According to TASK, monoclinic In3GaAl3N7 (space group Cm) has a computed max. energy gap near E_F of 1.920 eV and a computed energy gap between occupied and unoccupied states of 1.920 eV. According to optB88-vdW, a neutral Ti-on-Mo antisite (site 1 of 3) in Zr2TiMo3N6 (space group P312) (36-atom cell) has a N(E) within ~0.4 eV of E_F of 0.352 states/eV per atom.